First-principles data

Crystal	Symmetry	System	Functional	Remark	Surface energy σ [J/m²]
Pd$_5$Se (010)	C2/m, monoclinic	slab thickness = 8.7 Å	r2SCAN+D3(BJ)	-	1.53
BaSr$_3$Sb$_2$O (100)	I4mm, tetragonal	slab thickness = 5.0 Å	BLYP+D3	doubtful: it includes the strain energy of another functional's geometry	0.77
TbAgTe$_2$ (001)	P-42$_1$m, tetragonal	slab thickness = 9.4 Å	r²SCAN	not the ground state; doubtful: it includes the strain energy of another functional's geometry	0.39
BeP$_2$ (100)	P2$_1$/c, monoclinic	slab thickness = 7.9 Å	DFT-LDA	doubtful: it includes the strain energy of another functional's geometry	0.92
MgZnSe$_2$ (010)	Pmc2$_1$, orthorhombic	slab thickness = 7.1 Å	PET-MAD-S 1.6 (machine-learned potential)	-	0.51
Pt$_2$Pd$_5$ (001)	C2/m, monoclinic	slab thickness = 12.2 Å	WC	doubtful: it includes the strain energy of another functional's geometry	2.15
ZrNb3N4	P-6m2	(11-20) surface, 7.5 Å film	HSE	doubtful: it includes the strain energy of another functional's geometry	2.73
Mg2ScSn3	Cmmm	(100) surface, 9.0 Å film	r²SCAN	-	0.68
Ru2Si	C2/m	(100) surface, 9.7 Å film	HSE	doubtful: it includes the strain energy of another functional's geometry	2.98
Ni$_2$AuSn$_4$ (11-20)	R-3m, rhombohedral	slab thickness = 10.5 Å	BEEF-vdW	doubtful: it includes the strain energy of another functional's geometry	0.74
Mg$_6$PtAg$_2$ (10-11)	P-3m1, trigonal	slab thickness = 14.7 Å	mBEEF	doubtful: it includes the strain energy of another functional's geometry	0.85
Rh$_6$Zn$_5$B (001)	Immm, orthorhombic	slab thickness = 18.4 Å	MACE-MPA-0 (machine-learned potential)	-	1.50
BeCdSe$_2$ (110)	I-42d, tetragonal	slab thickness = 8.0 Å	PET-OMat-S (machine-learned potential)	-	0.33
Sc$_4$RhInGa$_2$ (11-20)	R-3m, rhombohedral	slab thickness = 7.1 Å	GGA-PBEsol	-	1.24
Pb$_3$CdSeTe$_3$ (010)	Amm2, orthorhombic	slab thickness = 17.6 Å	GGA-PBEsol	-	0.45
Mg$_3$La$_3$Ir$_2$Au (10-10)	P-62m, hexagonal	slab thickness = 13.1 Å	SOGGA	doubtful: it includes the strain energy of another functional's geometry	1.08